According to DFT-HSE06, an O atom (bonded to 3 Al at 1.79 to 2.19 Å and 1 Hf at 2.34 Å; 2.4 Å from the defect's centre; 1.5 Å into the amorphous Al2O3 from the interface) at an O vacancy (charge +2; 0.3 Å into the amorphous Al2O3 from the interface) in a stack of all-amorphous HfO₂-on-Al₂O₃ stack (remark: one small model of the interface; includes a wider rearrangement of the stack; atoms move off their sites; the defect has rebonded away from its first site) has an IAO partial charge on O in the ground state of -0.88 e.
According to r²SCAN+rVV10, the band of the rock of CH3 bonded to Si (the highest in wavenumber of 3 such; 3 modes per cell) at the reacting site after the step O-H* + SiMe3(OEt) → O-SiMe3* + EtOH on amorphous SiO₂ surface model (OH coverage = 4.1 nm⁻²) (1.5 nm² cell) (remark: one small patch, and a learned potential made the glass; the product may have lower forms) has a relative contribution of the named vibration to the band of 75 %.
At the DFT-r2SCAN level, Pb2Bi2Te5 (P-3m1) (r2SCAN structure) (remark: without dispersion, so weakly bound layers or chains may lie too far apart; its Fermi surface is small, so slight doping could change this greatly; it has a gap, or nearly one, in some functional, so may be no metal) shows a vF (Fermi-surface average) of 4.29 ×10⁵ m/s.
According to DFT-r2SCAN, the (01-12) surface of LiNbO3 (R3c) (LiNbO3-type structure, 18.7 Å slab, relaxed in the 1×1 cell, cut between atomic planes 0.98 Å apart, with Li outermost on one side and O on the other, on the side cut with O outermost, for the O atom 2.48 Å below the outermost atom) (remark: may depend on the slab's thickness) has an atomic displacement along the outward surface normal from the bulk-truncated position of 0.08 Å, an in-plane shift Δr∥ from the bulk lattice site of 0.06 Å, a net Bader charge of -1.22 e and a closest O-Nb contact of 1.832 Å.
At the RPBE at r²SCAN's lattice level, carbon substituting for oxygen next to gallium substituting for aluminum (CO–GaAl) in α-Al₂O₃ (charge -2, C1 symmetry, local vibrational mode: the 2nd highest of 2) (remark: its lab check passed, but had no case like this; the structure may be metastable in r2SCAN; may lie within the host's longitudinal optical band) shows a harmonic vibrational wavenumber of 899 cm⁻¹.
At the scalar-relativistic r²SCAN level, the Be + K system (two neutral atoms in free space) (lowest electronic state found, positive if the K end is positive) shows a dipole moment at a separation of 0.07 Å of 2.16 D, a dipole moment at a separation of 0.1 Å of 2.12 D, a dipole moment at a separation of 0.125 Å of 2.10 D, a dipole moment at a separation of 0.15 Å of 2.03 D, a dipole moment at a separation of 0.2 Å of 1.84 D and a dipole moment at a separation of 0.25 Å of 1.66 D.
At the HSE06 on r²SCAN geometries level, a Ga atom (bonded to 4 O; 3.81 Å from the defect) at interstitial H (charge -1; as a hydroxyl; nearest metals Zn at 2.3 Å, Zn at 2.5 Å, In at 2.5 Å, In at 2.8 Å and Ga at 3.0 Å) in amorphous oxide with a metal composition of In:Ga:Zn = 3:1:1 (remark: such values missed their lab check; a learned potential made the glass; metals trap two of the electrons, and in HSE06 such forms are almost never as stable as charge +1; includes a lasting rearrangement of the glass) shows a ⁷¹Ga C_Q of -10.3 MHz.
According to r²SCAN+rVV10, polar orthorhombic (Pca21) HfO2 with Sn on 25% of the cation sites (stress-free, one quasi-random Hf24Sn8O64 cell, uniform polarization reversal through the tetragonal structure) (remark: the tetragonal structure is distorted) has a volume per cation at the transition state of 33.74 Å3 and a computed Eg (at the transition state) of 4.01 eV.
According to r²SCAN-D4//ωB97X-D3(BJ), gaseous Sr(OH) (name: hydroxostrontium) (remark: not checked against measurements) has a vertical ionization energy of 5.09 eV, an ionization energy (adiabatic) of 5.01 eV, a vertical electron affinity of 0.64 eV, an electron affinity E(optimized neutral) − E(optimized anion) of 0.65 eV and a first VDE of the corresponding monoanion of 0.68 eV.
At the DD-PBE0 level, interstitial O in amorphous In-Zn oxide (In:Zn = 1:2) (at a site where it rests at charge 0 as a peroxide ion, with O bonded to In at 2.18 Å, In at 2.23 Å, In at 2.32 Å, and O bonded to Zn at 2.02 Å, Zn at 2.05 Å, Zn at 2.27 Å) (remark: a learned potential made the glass; not checked against measurements, and a related check on crystals missed; a single hole may be bound too weakly; one site in one model; includes a lasting rearrangement of the glass; a lower form of another sort isn't counted) shows a (0/-) defect level below the bottom of the conduction band of 0.28 eV, a (-/2-) defect level below the bottom of the conduction band of 1.42 eV, a (0/-) defect level above the top of the valence band of 2.33 eV and a (-/2-) defect level above the top of the valence band of 1.19 eV.
At the binary-encounter-Bethe (BEB) theory on Hartree-Fock orbitals with an ωB97M-V threshold level, gaseous GeCl2(NH2)2 (name: diaminodichlorogermane) (remark: not checked against measurements) shows a rate coefficient for ionization by electron impact (Maxwell–Boltzmann distribution, k_BT_e = 2 eV) of 2.5e-16 m³/s, a rate coefficient for ionization by electron impact (Maxwell–Boltzmann distribution, k_BT_e = 3 eV) of 2.4e-15 m³/s, a rate coefficient for ionization by electron impact (Maxwell–Boltzmann distribution, k_BT_e = 5 eV) of 1.7e-14 m³/s and a rate coefficient for ionization by electron impact (Maxwell–Boltzmann distribution, k_BT_e = 10 eV) of 9.3e-14 m³/s.
At the r²SCAN on HSE06 geometries level, Au on Si's site next to interstitial F in diamond cubic Si (Fd-3m) (charge 0, spin 1, about Cs symmetry, nucleus: Si with 3 Si at 2.33 to 2.34 Å and 1 Au at 2.43 Å, with the most spin, mean of 3 alike) (remark: the ground state is unsure; the isotropic part lacks core polarization) shows a ²⁹Si Fermi contact term of -52.1 MHz and an anisotropic HF interaction constant b for ²⁹Si (defined by A∥ = a + 2b) of -16.8 MHz.
According to r²SCAN+rVV10, diffusion of the Ti self-interstitial along the coincidence interface of C54 TiSi2(001) with two sheets of graphene (matched at 1:4 surface cells, rotated by 0.1°, graphene strained by -2.8% and -3.4%, with a the shortest axis and c the longest) (remark: the same calculation in r2SCAN missed its lab check; an idealized interface; the defect's lowest form includes an antisite, and might come apart; a path might leave an antisite behind) has an excess migration barrier over bulk for the easiest direction of 1.42 eV and a migration barrier in the easiest direction minus the bulk's, plus the segregation energy of -2.21 eV.
At the ωB97M-V//r²SCAN+rVV10 level, AlMe2Cl adsorbed on bare monoclinic ZrO2(001) (coverage 0.93 per nm², reacted: split into AlC2H6 (on O) and Cl (on Zr), 1 Al-Cl bond opened) (remark: not checked against measurements; counts from the monomer, though the vapour can be largely dimers; the surface is metastable, as it has a lower form; other products may be lower) shows a reactive adsorption energy relative to the gas-phase molecule (negative = exothermic) of -4.15 eV.
According to DFT-r2SCAN, Si substituting for Co at the coincidence interface of Si-terminated CoSi2(111) with bcc Ta(110) (substituting on the most compressed Co site, one antisite atom per 1.22 nm², matched at 5:8 surface cells, rotated by 24.7°, Ta strained by 0.5% and -1.5%) (remark: not checked against measurements; an idealized interface, with no sites tried inside the Ta) has an energy of the segregated solute minus that of the solute on a substitutional site in bulk CoSi₂ of 0.92 eV.
According to PBEsol ΔSCF on HSE06 geometries, an O atom (bonded to 2 Si at 1.61 to 1.63 Å with an angle of 166°; 1.6 Å from the defect's centre; 0.4 Å into the amorphous SiO2 from the interface) at a Si dangling bond (backed by two Si and one O) (charge 0; spin moment 1 μB; 0.8 Å into the Si from the interface) in a stack of Si(001)–SiO₂ interface subjected to a biaxial compression of 1.5% (remark: atoms' shifts narrowly missed their lab check; one small model of the interface; the mean of any spin-split line) has an EB − ⟨EB⟩ for O 1s (average taken inside the amorphous SiO₂ without the defect) of -1.02 eV.
According to B3LYP-D4/C-PCM, the first transition state in the aqueous oxidation of the Ge-Si bond of GeH(GeH3)2-SiH3 (a cluster model of SiGe) by H2O2 (3 further explicit waters, etchant at 1 mol/L, multistep oxidation; at this point: Si-O forms and 2 H transfers) has a length of the Ge–Si bond to the leaving group of 2.419 Å and an imaginary frequency magnitude of 467 cm⁻¹.
At the DFT-PBEsol level, the phosphorus interstitial (Pᵢ) in β-Si₃N₄ (in the lowest form on its migration path) (remark: not checked against measurements) shows a relaxation volume for q = -1, EF at the VBM of 4.1 Å3 and a charge-state -1 relaxation volume, Fermi level pinned to the conduction band edge of 1.9 Å3.
According to RPBE//r²SCAN+rVV10, the reaction 1/2 Cl2(g) → Cl(surface) on initially bare Mo(100), after adsorbing 15.2 Cl per nm² (0.79 nm² cell) (remark: r2SCAN+rVV10 missed its lab check; a rebuilt layer, which a real surface needn't reach; r2SCAN+rVV10's magnetism here may be an artefact) has a mean reaction energy between zero coverage and this coverage of -1.71 eV and a coverage-averaged reaction energy, 10.1 nm⁻² → this coverage of -0.57 eV.
According to r²SCAN ΔSCF on r²SCAN+rVV10 geometries, a surface Ir atom (bonded to 9 Ir, and to Cl of the adsorbate; level with the adsorbate-free surface's top heavy atom; one of 6 alike) beside reacted PCl3 (split into ClP (on Ir) and 2 × Cl (on Ir)) on pristine Ir(111) (coverage 0.98 per nm²) (remark: its lab check passed, but had no case like this; other products may be lower) has an Ir 4f7/2 core-electron binding energy (CEBE) from EF on a scale anchored to one measured line of 60.50 eV, an Ir 4f7/2 relative binding energy (substrate line set to zero) of -0.31 eV, an Ir 4f7/2 core-level shift excluding final-state screening, relative to the same line of the substrate of -0.31 eV and an Ir 4f7/2 XPS shift due to final-state effects, measured from the substrate's own peak of 0.00 eV.
At the HSE06 (relaxed in HSE06) level, a substitutional chlorine impurity (Cl_O) in amorphous InGaZnO₄ (mean over sites, Fermi level at the conduction band minimum, against ½Cl2 and ½O2) (remark: a learned potential made the glass; not checked against measurements) shows a formation energy in charge state +1 of 1.87 eV.
At the DFT-r2SCAN level, an O atom (neighbours Ga at 1.87 Å (which has 4 O), Ga at 1.87 Å (4 O), Ga at 1.92 Å (3 O); 3.24 Å from the defect) at an O vacancy (charge +1; the missing O was bonded to 3 Ga; nearest metals Ga at 1.7 Å, Ga at 2.7 Å, Ga at 2.7 Å, Ga at 3.2 Å and Ga at 3.3 Å) in amorphous In-Ga-O with In:Ga = 1:5 (remark: a learned potential made the glass; this form is never the stable one in HSE06) shows a s-orbital spin population in the atom's PAW sphere of 0.007 electrons and a spin-up minus spin-down p occupancy of the atom's PAW sphere of 0.038 electrons.
According to r²SCAN+rVV10, one Cr atom on free-standing monolayer 1H-WS2 with one W vacancy (where it lands) has a QB(Cr) of 1.19 e, a Hirshfeld spin population of Cr, N↑ − N↓ of 0.47 μ_B, a total spin moment of the cell of 0 μ_B, a shortest chromium–sulfur distance of 2.33 Å and a shortest chromium–tungsten distance of 3.16 Å.
According to DFT-r2SCAN, the Σ41 (443)[1-10] symmetric tilt grain boundary in fcc Cu (remark: this method missed its lab check; a lower structure may exist; may depend on the cell's size) has a γGB of 0.629 J m⁻² and a V_exc per unit area of 0.28 Å.